Simulation summary

DFT-LDA predicts that ZrNbTa₂Ge₂ in P4mm, tetragonal has a D(E) averaged from about 0.2 eV below to about 0.2 eV above E_F of 0.451 states/eV per atom. r2SCAN+rVV10 predicts that Ca₂Ag₃Ga in R-3m, rhombohedral has a D(E) averaged from about 0.2 eV below to about 0.2 eV above E_F of 0.531 states/eV per atom.